rev-vdW-DF2 run on bare Pd(111), ordered monolayer of the carboxylic acid C9H18O2 (R-COOH → RCOO* + ½ H2, R = octyl), 4.36 molecules per nm², 2 per cell (remark: this kind of calculation missed its lab check; r2SCAN+rVV10's magnetism here may be an artefact; such tilts were far too large) finished: average chain tilt angle with respect to the surface normal = 40.5 degrees
rev-vdW-DF2 run on bare tetragonal SrTiO3(001), SrO-ended, ordered monolayer of the carboxylic acid C5H10O2 (R-COOH → RCOO* + H*, R = butyl, H* on a surface anion), 4.95 molecules per nm², 3 per cell (remark: this kind of calculation missed its lab check; such tilts were far too large) finished: average chain tilt angle with respect to the surface normal = 25 degrees
rev-vdW-DF2 run on bare Al(111), ordered monolayer of the thiol C8H18S (R-SH → RS* + ½ H2, R = octyl), 4.15 molecules per nm², 2 per cell (remark: this kind of calculation missed its lab check; such tilts were far too large) finished: average chain tilt angle with respect to the surface normal = 41 degrees
rev-vdW-DF2 run on uncoated AlN(10-10) substrate, ordered monolayer of the carboxylic acid C19H38O2 (R-COOH → RCOO* + H*, R = octadecyl, H* on a surface anion), 2.59 molecules per nm², 2 per cell (remark: this kind of calculation missed its lab check; such tilts were far too large) finished: average chain tilt angle with respect to the surface normal = 62 degrees
rev-vdW-DF2 run on uncoated GaN(10-10) substrate, ordered monolayer of the thiol C7H8S (R-SH → RS* + H*, R = benzyl, H* on a surface anion), 4.06 molecules per nm², 2 per cell (remark: this kind of calculation missed its lab check; such tilts were far too large) finished: average chain tilt angle with respect to the surface normal = 39.5 degrees
rev-vdW-DF2 run on uncoated NiAl(110) substrate, ordered monolayer of the amine C6H7N (R-NH2 → RNH2*, R = phenyl), 4.33 molecules per nm², 2 per cell (remark: this kind of calculation missed its lab check; such tilts were far too large) finished: average chain tilt angle with respect to the surface normal = 31 degrees
rev-vdW-DF2 run on bare hexagonal La2O3(0001), ordered monolayer of the carboxylic acid C19H38O2 (R-COOH → RCOO* + H*, R = octadecyl, H* on a surface anion), 4.99 molecules per nm², 2 per cell (remark: this kind of calculation missed its lab check; such tilts were far too large; includes a rearrangement of the surface) finished: average chain tilt angle with respect to the surface normal = 40.5 degrees
rev-vdW-DF2 run on Si(111), with one H on each top Si atom, ordered monolayer of the alkene C8H7F9 (Si-H* + R-CH=CH2 → Si-CH2CH2R*, R = 1H,1H,2H,2H-perfluorohexyl), 3.13 molecules per nm², 2 per cell (remark: this kind of calculation missed its lab check; such tilts were far too large) finished: average chain tilt angle with respect to the surface normal = 46.5 degrees
rev-vdW-DF2 run on bare monoclinic ZrO2(-111) substrate, ordered monolayer of the thiol C6H5F9S (R-SH → RS* + H*, R = 1H,1H,2H,2H-perfluorohexyl, H* on a surface anion), 3.38 molecules per nm², 3 per cell (remark: this kind of calculation missed its lab check; such tilts were far too large; protons moved, so the layer isn't quite the equation's product) finished: average chain tilt angle with respect to the surface normal = 40 degrees
rev-vdW-DF2 run on bare RuAl(110), ordered monolayer of the sulfonic acid C10H5F17O3S (R-SO3H → RSO3* + ½ H2, R = 1H,1H,2H,2H-perfluorodecyl), 2.28 molecules per nm², 2 per cell (remark: this kind of calculation missed its lab check; r2SCAN+rVV10's magnetism here may be an artefact; such tilts were far too large) finished: average chain tilt angle with respect to the surface normal = 56 degrees
rev-vdW-DF2 run on hydroxylated wurtzite ZnO(0001), with 5.6 bridging OH per nm², ordered monolayer of the silanetriol C8H20O3Si (O-H* + R-Si(OH)3 → O-Si(OH)2R* + H2O, R = octyl), 3.7 molecules per nm², 2 per cell (remark: this kind of calculation missed its lab check; the polar slab has an unscreened field; such tilts were far too large; the silanes aren't cross-linked; protons moved, so the layer isn't quite the equation's product; includes a rearrangement of the surface) finished: average chain tilt angle with respect to the surface normal = 45 degrees
rev-vdW-DF2 run on bare rutile GeO2(110), ordered monolayer of the sulfonic acid C8H18O3S (R-SO3H → RSO3* + H*, R = octyl, H* on a surface anion), 4.2 molecules per nm², 3 per cell (remark: this kind of calculation missed its lab check; sensitive to the slab's thickness; such tilts were far too large; not every molecule is bonded to the surface) finished: average chain tilt angle with respect to the surface normal = 39.3 degrees
rev-vdW-DF2 run on bare Rh(111) substrate, ordered monolayer of the phosphonic acid C6H6F9O3P (R-PO(OH)2 → RPO3H* + ½ H2, R = 1H,1H,2H,2H-perfluorohexyl), 3.22 molecules per nm², 2 per cell (remark: this kind of calculation missed its lab check; such tilts were far too large) finished: average chain tilt angle with respect to the surface normal = 45 degrees
rev-vdW-DF2 run on α-quartz SiO2(10-10) with 7.6 vicinal silanols per nm², ordered monolayer of the aminosilane C10H17NSi (O-H* + R-SiMe2(NMe2) → O-SiMe2R* + HNMe2, R = phenyl), 2.55 molecules per nm², 2 per cell (remark: this kind of calculation missed its lab check; such tilts were far too large) finished: average chain tilt angle with respect to the surface normal = 45.5 degrees
rev-vdW-DF2 run on bare Cu(110) substrate, ordered monolayer of the thiol C18H38S (R-SH → RS* + ½ H2, R = octadecyl), 4.46 molecules per nm², 2 per cell (remark: this kind of calculation missed its lab check; without the metal adatoms that real thiolates bind; such tilts were far too large) finished: average chain tilt angle with respect to the surface normal = 42 degrees
rev-vdW-DF2 run on uncoated RuO2(110) substrate, ordered monolayer of the thiol C6H6S (R-SH → RS* + H*, R = phenyl, H* on a surface anion), 3.4 molecules per nm², 2 per cell (remark: this kind of calculation missed its lab check; r2SCAN+rVV10's magnetism here may be an artefact; such tilts were far too large; without spin, though the layer may be magnetic) finished: average chain tilt angle with respect to the surface normal = 44 degrees
rev-vdW-DF2 run on bare Ta(110) substrate, ordered monolayer of C6H6O (R-OH → RO* + ½ H2, R = phenyl), 4.35 molecules per nm², 2 per cell (remark: this kind of calculation missed its lab check; such tilts were far too large; a ring has leant over, and binds through its carbons) finished: average chain tilt angle with respect to the surface normal = 46.5 degrees
rev-vdW-DF2 run on bare Ag(111) substrate, ordered monolayer of the carboxylic acid C13H10O2 (R-COOH → RCOO* + ½ H2, R = biphenyl-4-yl), 4.63 molecules per nm², 2 per cell (remark: this kind of calculation missed its lab check; such tilts were far too large) finished: average chain tilt angle with respect to the surface normal = 6 degrees